DFT results

Crystal  System  Method  Remark  Log10 of the equilibrium fractional coverage by the intact molecule, ignoring reactions (250 °C)
clean Ru(0001)  trichloro(cyclopentadienyl)hafnium adsorbed on a full inhibitor layer of (dimethylamino)trimethylsilane (bound by SiMe3(NMe2) → SiC5H14N* + ½ H2; 1.9 per nm²), 1.57 nm² cell, gas at 10 Pa  transition-state theory on r2SCAN+rVV10  not checked against measurements; it binds more strongly between the inhibitors; rates may be too high at low temperature; with estimated vibrations  -9.9